KZrSnF7 [Pmna] by r2SCAN => conduction-band density-of-states effective mass 12 m₀, effective conduction band density of states (300 K) 1e+21 per cm³, E<sub>CB2</sub> − E<sub>CB1</sub> 0.00 eV, effective mass of holes 5.1 m₀, hole DOS mass m<sub>dh</sub> 4.4 m₀, N<sub>V</sub> (300 K) 2.3e+20 per cm³
Zn<sub>2</sub>SrAs<sub>2</sub> [Pnma] by r2SCAN => conduction-band density-of-states effective mass 0.47 m₀, effective conduction band density of states (300 K) 8e+18 per cm³, E<sub>CB2</sub> − E<sub>CB1</sub> 0.25 eV, effective mass of holes 0.68 m₀, hole DOS mass m<sub>dh</sub> 1.1 m₀, N<sub>V</sub> (300 K) 2.9e+19 per cm³
OsFeBa<sub>2</sub>O<sub>6</sub> [R-3m] by r²SCAN+U => conduction-band density-of-states effective mass 5.8 m₀, effective conduction band density of states (300 K) 3.5e+20 per cm³, gap to the next-higher conduction band in the same spin channel 0.03 eV, energy of the opposite-spin conduction band minimum above the CBM 0.43 eV, effective mass of holes 2.5 m₀, hole DOS mass m<sub>dh</sub> 5.5 m₀
Cu<sub>9</sub>O<sub>20</sub>P<sub>4</sub>H<sub>2</sub> [P-1] by r2SCAN => conduction-band density-of-states effective mass 7.8 m₀, effective conduction band density of states (300 K) 5.5e+20 per cm³, gap to the next-higher conduction band in the same spin channel 0.00 eV, effective mass of holes 15 m₀, hole DOS mass m<sub>dh</sub> 9.3 m₀, N<sub>V</sub> (300 K) 7.1e+20 per cm³
HgCs<sub>2</sub>Te<sub>2</sub> [I4/mmm] by r²SCAN+rVV10 => conduction-band density-of-states effective mass 0.53 m₀, effective conduction band density of states (300 K) 9.6e+18 per cm³, E<sub>CB2</sub> − E<sub>CB1</sub> 1.62 eV, effective mass of holes 1.4 m₀, hole DOS mass m<sub>dh</sub> 2.5 m₀, N<sub>V</sub> (300 K) 1e+20 per cm³
AuK<sub>5</sub>O<sub>2</sub>Se [P4/mmm] by r²SCAN+rVV10 => conduction-band density-of-states effective mass 1.6 m₀, effective conduction band density of states (300 K) 5.1e+19 per cm³, E<sub>CB2</sub> − E<sub>CB1</sub> 2.23 eV, effective mass of holes 3.4 m₀, hole DOS mass m<sub>dh</sub> 6.3 m₀, N<sub>V</sub> (300 K) 3.9e+20 per cm³
CrSnB<sub>2</sub>O<sub>6</sub> [P-1] by r²SCAN+U => conduction-band density-of-states effective mass 0.74 m₀, effective conduction band density of states (300 K) 1.6e+19 per cm³, gap to the next-higher conduction band in the same spin channel 0.60 eV, effective mass of holes 28 m₀, hole DOS mass m<sub>dh</sub> 16 m₀, N<sub>V</sub> (300 K) 1.7e+21 per cm³
ordered RaSe<sub>0.25</sub>S<sub>0.75</sub> [Cmmm] by r²SCAN+rVV10 => conduction-band density-of-states effective mass 1.1 m₀, effective conduction band density of states (300 K) 2.7e+19 per cm³, E<sub>CB2</sub> − E<sub>CB1</sub> 0.00 eV, effective mass of holes 1.1 m₀, hole DOS mass m<sub>dh</sub> 3.6 m₀, N<sub>V</sub> (300 K) 1.7e+20 per cm³